Calculated properties

When C_i migration in zirconium disilicide (Cmcm) (parallel to [001], where diffusion is fastest, CH4 and H2 partial pressures of 1 bar each, dilute-solution approximation, ignoring compound formation) is calculated with r²SCAN+rVV10 + harmonic transition-state theory on rescaled r²SCAN geometries and vibrations (remark: not checked against measurements; the barrier within one plane is at rougher settings; one hop wasn't confirmed by a DFT saddle, so a barrier may be higher), the log10 permeability in atoms/(m·s) at 100 °C is -36.0, the log10 permeability in atoms/(m·s) at 400 °C is -7.6 and the log10 permeability in atoms/(m·s) at 800 °C is 5.8. When P_i migration in titanium carbide (Fm-3m) (lowest-energy state has P occupying a C site with that C displaced, partial pressures of PH3 and H2 both 1 bar, assuming dilute solution and no compound) is calculated with r²SCAN + harmonic transition-state theory (remark: not checked against measurements; the lowest interstitial has a host atom off its site, which may take a high barrier to reach; in the undisturbed crystal it would dissolve less, bind to vacancies more strongly and perhaps move faster; a lower path may have been missed; reaching this path from the most stable site may cost more), the log10 permeability in atoms/(m·s) at 100 °C is -79.0, the log10 permeability in atoms/(m·s) at 400 °C is -33.5 and the log10 permeability in atoms/(m·s) at 800 °C is -12.2.